Computed values

We ran HISS on amorphous gallium zinc oxide (Ga:Zn = 1:5 in atomic ratio) with interstitial chlorine (site where it relaxes to chloride at q = -1, with Cl–Zn bonds of 2.33 and 2.59 Å, Fermi level at the CBM, referenced to ½Cl2) (remark: a learned potential made the glass; not checked against measurements; one site in one model) and found that its E_f (q = -1) is -2.10 eV.
When O interstitial in amorphous In-Ga-Zn-O (In:Ga:Zn = 1:4:1) (at a site where it rests at charge 0 as a peroxide ion, with O bonded to Ga at 1.85 Å, and O bonded to Ga at 1.87 Å, Ga at 2.26 Å, Fermi level at the conduction band minimum, against ½O2) is calculated with HISS (remark: a learned potential made the glass; not checked against measurements, and a related check on crystals missed; one site in one model), the E_f (q = 0) is 1.01 eV.
We ran r²SCAN+rVV10//rev-vdW-DF2 on SiH2 on Si-terminated NbSi2(10-12) (remark: the same calculation in rev-vdW-DF2 missed its lab check) and found that its formation energy ΔEf with respect to gaseous SiH4 and H2 is -0.86 eV.
We ran rev-vdW-DF2 on Al(N(CH3)3) adsorbed on Rh(111) precovered with 11.9 AlF per nm² (slab area 1.01 × 10⁻¹⁴ cm² per cell) (remark: this method missed its lab check on clean surfaces; the layer rearranges into a higher form than its reference, and a lower one may exist; the search may have missed a lower arrangement of the layer) and found that its formation energy referenced to solid Al and gas-phase CH4, NH3 and H2 is 3.33 eV and its shift in adsorption energy vs. the clean surface (positive if weaker) is 3.43 eV.
We ran HSE06 (relaxed in HSE06) on interstitial O in amorphous Ga-Zn oxide (Ga:Zn = 5:1) (at a site where it rests at charge 0 as a peroxide ion, with O bonded to Ga at 1.94 Å, Ga at 2.03 Å, and O bonded to Ga at 1.91 Å, Ga at 2.08 Å, Fermi level at the conduction band minimum, against ½O2) (remark: a learned potential made the glass; not checked against measurements, and a related check on crystals missed; one site in one model) and found that its E_f (q = 0) is 1.21 eV and its E_f (q = -2) is -2.44 eV.
We ran r²SCAN+rVV10//rev-vdW-DF2 on CH3CH2C(O)CHCHCHCH on Ir(111) (remark: the same calculation in rev-vdW-DF2 missed its lab check) and found that its formation energy relative to CH4(g), H2O(g) and H2(g) is 5.81 eV.
We ran DFT-r2SCAN on O vacancy in the vicinity of the a-InGaZn4O7/a-Al2O3 interface (3.7 Å from interface 1 in a-InGaZn4O7, coordinated by 1 In and 3 Zn, EF at the a-InGaZn4O7 VBM, chemical potential referenced to O2 molecules) (remark: one site in one model; not checked against measurements) and found that its E_f (q = +1) is 2.52 eV and its E_f (q = 0) is 3.35 eV.
We ran HISS on N on O's site in amorphous In-Ga-Zn oxide (In:Ga:Zn = 4:1:1) (at an O site originally bonded to In at 2.08 Å, In at 2.12 Å, In at 2.13 Å, Fermi level at the conduction band minimum, against ½N2 and ½O2) (remark: a learned potential made the glass; not checked against measurements, and a related check on crystals missed; a single hole may be bound too weakly; one site in one model) and found that its E_f (q = 0) is 4.46 eV.
When Mo(OH) on Mo(321) is calculated with optB88-vdW//rev-vdW-DF2 (remark: the same calculation in rev-vdW-DF2 missed its lab check; some starts fell apart, so it may be short-lived), the formation energy w.r.t. Mo(s) + H2O(g) + H2(g) is -1.14 eV.
When F interstitial in amorphous In-Ga-Zn-O (In:Ga:Zn = 5:1:3) (site where it relaxes to a fluoride ion in the -1 charge state, F coordinated to two In (2.23, 2.23 Å) and one Zn (2.38 Å), Fermi level at the CBM, referenced to ½F2) is calculated with HISS (remark: a learned potential made the glass; not checked against measurements; one site in one model), the E_f (q = -1) is -3.34 eV.
We ran r²SCAN+rVV10//rev-vdW-DF2 on CH3C(CH)NCHCHNC(CH)CH3 adsorbed on Al/Ni-terminated NiAl(110) (remark: the same calculation in rev-vdW-DF2 missed its lab check) and found that its formation energy relative to CH4(g), NH3(g) and H2(g) is 9.82 eV.
When a single N-for-O substitution in an amorphous oxide with cation composition In:Ga:Zn = 3:2:1 (nearest neighbors of the original O atom: Ga (1.87 Å), Zn (2.04 Å), Zn (2.09 Å), In (2.10 Å), EF = EC, vs. ½N2 and ½O2) is calculated with DFT-r2SCAN (remark: a learned potential made the glass; not checked against measurements, and a related check on crystals missed; one site in one model), the E_f (q = -1) is 4.17 eV.
We ran DFT-HSE06 on F on O's site in amorphous In-Ga-Zn oxide (In:Ga:Zn = 2:2:1) (at an O site originally bonded to In at 2.05 Å, In at 2.07 Å, In at 2.14 Å, Fermi level at the conduction band minimum, against ½F2 and ½O2) (remark: a learned potential made the glass; not checked against measurements; one site in one model; includes a lasting rearrangement of the glass) and found that its E_f (q = -1) is 0.68 eV.
We ran rev-vdW-DF2 on OCH(O)NCHO on Cu(111) (remark: this method missed its lab check) and found that its formation energy relative to H2O(g), CH4(g), NH3(g) and H2(g) is 4.30 eV.
We ran RPBE//rev-vdW-DF2 on atomic carbon adsorbed on ruthenium (0001) with nitrogen preadsorbed at 3.9 atoms/nm² (slab area 1.02 × 10⁻¹⁴ cm² per cell) (remark: the same calculation in rev-vdW-DF2 missed its lab check on clean surfaces; the layer rearranges into a higher form than its reference, and a lower one may exist; the search may have missed a lower arrangement of the layer) and found that its formation energy ΔEf with respect to gaseous CH4 and H2 is 2.33 eV and its shift in adsorption energy vs. the clean surface (positive if weaker) is 0.87 eV.
When SiICH3 on Si-terminated Mo5Si3(110) is calculated with rev-vdW-DF2 (remark: this method missed its lab check), the formation energy relative to CH4(g), SiH4(g), HI(g) and H2(g) is -1.75 eV.
We ran HISS on interstitial Cl in a-InGaZnO4 at a reduced density of 5.24 g/cm³ (where the charge -1 state is a chloride ion with Cl bound to one Zn at 2.41 Å and one In at 2.63 Å, Fermi energy at the conduction band edge, relative to half a Cl2 molecule) (remark: a learned potential made the glass; not checked against measurements; one site in one model) and found that its E_f (q = -1) is -1.65 eV.
We ran rev-vdW-DF2 on SiN on Al-terminated Al3Ta(110) (remark: this method missed its lab check) and found that its formation energy relative to NH3(g), SiH4(g) and H2(g) is -0.53 eV.
We ran HSE06 (relaxed in HSE06) on a single F-for-O substitution in an amorphous oxide with cation composition In:Ga:Zn = 1:1:4 (O position with an original first shell of Ga at 1.86 Å, Zn at 2.06 Å and In at 2.09 Å, EC − EF = 0, w.r.t. ½F2 and ½O2) (remark: a learned potential made the glass; not checked against measurements; one site in one model; may include the glass's own relaxation; includes a lasting rearrangement of the glass) and found that its E_f (q = -1) is 0.91 eV.
When AlCpCl adsorbed on Al/Rh-terminated RhAl(110) is calculated with rev-vdW-DF2 (remark: this method missed its lab check; some starts fell apart, so it may be short-lived), the formation energy referenced to solid Al and gas-phase CH4, HCl and H2 is 2.17 eV.
We ran r²SCAN+rVV10//rev-vdW-DF2 on CH3N(CH2)NH2/β-Mo2N(001) (mixed Mo/N termination) (remark: the same calculation in rev-vdW-DF2 missed its lab check) and found that its formation energy relative to CH4(g), NH3(g) and H2(g) is 1.73 eV.
When interstitial O in amorphous In-Ga oxide (In:Ga = 1:2) (at a site where it rests at charge 0 as a peroxide ion, with O bonded to Ga at 1.95 Å, In at 2.25 Å, and O bonded to Ga at 1.97 Å, In at 2.30 Å, Fermi level at the conduction band minimum, against ½O2) is calculated with HISS (remark: a learned potential made the glass; not checked against measurements, and a related check on crystals missed; one site in one model), the E_f (q = 0) is 0.87 eV.
When CH3C adsorbed on the Si-terminated (10-11) surface of hexagonal MoSi2 is calculated with RPBE//rev-vdW-DF2 (remark: the same calculation in rev-vdW-DF2 missed its lab check), the formation energy ΔEf with respect to gaseous CH4 and H2 is 2.35 eV.
When amorphous indium gallium oxide (In:Ga = 1:5 in atomic ratio) with interstitial oxygen (site relaxing to a peroxide at q = 0, d(O–Ga) = 1.97, 2.01 Å on the first O and 1.92, 2.02 Å on the second, EF = E_CBM, μ_O = ½E(O2)) is calculated with DFT-r2SCAN (remark: a learned potential made the glass; not checked against measurements, and a related check on crystals missed; one site in one model), the E_f (q = 0) is 0.82 eV and the E_f (q = -2) is -1.32 eV.
When PH adsorbed on the Ni/Si termination of NiSi(111) is calculated with rev-vdW-DF2 (remark: this method missed its lab check), the formation energy ΔEf with respect to gaseous PH3 and H2 is -1.00 eV.
We ran RPBE//rev-vdW-DF2 on Al(CH3)2Cl2 on Al-terminated Al3Ti(110) (remark: the same calculation in rev-vdW-DF2 missed its lab check) and found that its formation energy referenced to solid Al and gas-phase CH4, HCl and H2 is -1.44 eV.
We ran DD-PBE0 on an O2_i molecule in a-In-Ga-Zn-O at an In:Ga:Zn atomic ratio of 3:1:2 (site: beside a void, form at q = 0: triplet O2, metal bonds: none on either O, EC − EF = 0 eV, reference: O2(g)) (remark: a learned potential made the glass; not checked against measurements, and a related check on crystals missed; without dispersion; one site in one model) and found that its E_f (q = 0) is 1.70 eV.
We ran DFT-r2SCAN on a water molecule taken up intact or as two OH groups by an amorphous oxide of indium, gallium and zinc in the atomic ratio 1:2:1 (at a site beside a void where it rests at charge 0 as two hydroxyls, with O bonded to Ga at 1.92 Å, Ga at 2.03 Å, and O bonded to Ga at 1.92 Å, Ga at 2.03 Å, Fermi level at the conduction band minimum, against water vapour) (remark: a learned potential made the glass; not checked against measurements, and a related check on crystals missed; without dispersion; one site in one model; includes a lasting rearrangement of the glass) and found that its E_f (q = 0) is -1.37 eV.
When the Ta(CH3)3(NH2)Cl2 adsorbate on an ε-TaN(10-11) slab with N termination is calculated with r²SCAN+rVV10//rev-vdW-DF2 (remark: the same calculation in rev-vdW-DF2 missed its lab check; a bond is so stretched that an adsorbate may be little more than its pieces; a pose with a barely broken bond is lower; some starts fell apart, so it may be short-lived), the ΔEf (vs. Ta(s), CH4(g), HCl(g), NH3(g), H2(g)) is -2.69 eV.
When cyclic surface species [CH(SiH2)CHCHCHCH] on the Si termination of TaSi2(10-12) is calculated with r²SCAN+rVV10//rev-vdW-DF2 (remark: the same calculation in rev-vdW-DF2 missed its lab check), the formation energy relative to SiH4(g), CH4(g) and H2(g) is 4.51 eV.
When a water molecule taken up intact or as two OH groups by an amorphous oxide of indium, gallium and zinc in the atomic ratio 1:3:2 (mean over sites beside voids, Fermi level at the conduction band minimum, against water vapour) is calculated with DFT-HSE06 (remark: a learned potential made the glass; not checked against measurements, and a related check on crystals missed; without dispersion), the formation energy (charge 0, as two hydroxyls) is -0.77 eV and the formation energy (charge 0, as a whole molecule) is -0.27 eV.
We ran rev-vdW-DF2 on Ti(CH3CH(CH3)O) on the N/Ti-terminated TiN(100) surface (remark: this method missed its lab check) and found that its formation energy referenced to solid Ti and gas-phase CH4, H2O and H2 is 1.77 eV.